DFT (r2SCAN) predicts that InAgTeSe (space group No. 4) has a mean interatomic distance between tellurium and its 4 nearest neighbouring atoms of 2.800 angstrom and a mean interatomic distance between selenium and its 4 nearest neighbouring atoms of 2.658 angstrom.

hybrid DFT (HSE06) gives a neutral O vacancy (3-fold site) in BiVO4 (space group Pnna) (48-atom cell, from the pure elements) a defect formation energy of 3.6 eV.

GW (G0W0 from r2SCAN) predicts that Cd1 F6 Ni1 Rb2 (space group #225) (remark: not the ground state) has a calculated max. energy gap near E$_F$ of 5.781 eV and a calculated energy separation between the highest filled and lowest empty states of 5.781 eV.

DFT (PBEsol) gives Cu$_3$YP$_2$ (space group No. 164) a density of states N(E) averaged over approximately E$_F$ ± 0.4 eV of 0.116 states/eV per atom.

r2SCAN+rVV10 predicts that the (100) surface of Sr2MnO3Cl (space group P4/nmm) (3.9 Å film) (remark: doubtful: it includes the strain energy of another functional's geometry) has a surface formation energy of 0.9 J/m2.

r2SCAN+rVV10 gives WOBr$_2$I$_2$ (space group No. 12) a density of states N(E) averaged over approximately E$_F$ ± 0.4 eV of 0.220 states/eV per atom.

MACE-MPA-0 (machine-learned potential) predicts that Y8ON5 (space group Cmmm) has a transverse elastic wave velocity in the polycrystal of 3.891 km/s and a Debye temperature Θ$_D$ from the average sound velocity of 498.5 K.

HISS predicts that a two-dimensional crystal of TiZrSe$_2$Te$_2$ (space group No. 6) (1 monolayer) has a workfunction of 5.0 eV.

PET-OMat-S (machine-learned potential) gives the (0001) facet of Ni$_2$Co (space group No. 164) (12.0 Å thick film) a surface formation energy of 1.9 J/m2.

SOGGA gives a zinc atom occupying a germanium lattice site (9-fold site) in Ni$_6$LaGe$_4$ (space group No. 187) (substituted fraction x = 1/12) a ΔE$_{sub}$ of 1.2 eV.

SevenNet-l3i5+D3(BJ) (machine-learned potential) gives Au$_2$Ba$_5$O$_8$ (space group No. 139) an elastic constant C$_{44}$ of 27.88 GPa, a Voigt-Reuss-Hill Poisson ratio ν$_{VRH}$ of 0.315, a longitudinal acoustic velocity (polycrystalline average) of 4.077 km/s, a transverse elastic wave velocity in the polycrystal of 2.120 km/s and a Debye temperature Θ$_D$ from the average sound velocity of 270.7 K.

DFT (PBEsol) predicts that a chlorine atom occupying a tellurium lattice site (next to 2 Mn and 1 Ti) in a sheet of MnTi$_2$Te$_6$ (substituted fraction x = 1/18) has a workfunction of 4.7 eV.

DFT (r2SCAN) gives the (10-11) facet of Sn$_3$Pt$_2$ (space group No. 167) (5.6 Å thick film) a density of states N(E) averaged over approximately E$_F$ ± 0.2 eV of 0.437 states/eV per atom.

hybrid DFT (HSE06) predicts that GaYN$_2$ (space group No. 156) has a calculated max. energy gap near E$_F$ of 2.020 eV and a calculated energy separation between the highest filled and lowest empty states of 2.020 eV.

PET-MAD-S 1.6 (machine-learned potential) gives Bi$_2$Pd$_2$TeSe (space group No. 4) a Hill-averaged shear modulus G$_H$ of 27.36 GPa, an E$_{Hill}$ of 73.19 GPa, a max. Γ phonon freq. (computed cell) of 169.3 cm⁻¹, an enthalpy of mixing ΔH$_{mix}$ from the P213 end members PdBiSe and PdBiTe of 9.641 meV atom⁻¹, a Voigt-Reuss-Hill Poisson ratio ν$_{VRH}$ of 0.338 and a longitudinal acoustic velocity (polycrystalline average) of 3.419 km/s.

hybrid DFT (HSE06) predicts that the (11-20) facet of LuKO$_2$ (space group No. 166) (6.7 Å thick film) has a conduction band minimum below the vacuum level of 1.1 eV.

DFT (PBEsol) predicts that Mn substituting for Sc in CaScAuTe3 (space group P21/m) (1 in 4) has a lattice parameter a of 7.909 angstrom, a b-axis length of 4.096 angstrom, a lattice parameter c of 9.896 angstrom, a ⟨d⟩ from the doped site to its 8 NNs of 3.025 angstrom and a change in cell volume per atom of -0.684 %.

DFT (PBEsol) predicts that a tantalum atom occupying a titanium lattice site in Ir$_7$Ti$_4$Si$_6$ (space group No. 229) (substituted fraction x = 1/8) has a ΔE$_{sub}$ of 1.3 eV.

mTASK gives CoFCl (space group No. 11) (remark: doubtful) a hole effective mass (harmonic mean over directions) of 7.938 m0.

DFT (PBEsol) gives an antimony atom occupying a tin lattice site (site 6 of 6) in Sn$_3$Ge$_2$ (space group No. 8) (substituted fraction x = 1/18) a density of states N(E) averaged over approximately E$_F$ ± 0.4 eV of 0.436 states/eV per atom.

PET-OMat-S (machine-learned potential) predicts that PdCu2Sn2 (space group P-6m2) (remark: without LO-TO splitting) has a highest-frequency Γ mode without LO–TO splitting of 213 cm⁻¹.

HSE06+D3 predicts that B$_4$TeSe$_3$S$_4$ (space group No. 1) has a hole effective mass (harmonic mean over directions) of 0.859 m0.

DFT (PBEsol) predicts that the (010) facet of Sn$_4$Ni$_2$Ca$_3$ (space group No. 12) (9.1 Å thick film) has a surface formation energy of 0.9 J/m2.

hybrid DFT (HSE06) predicts that IrCuS$_2$ (space group No. 10) has a formation energy of -0.4 eV per atom.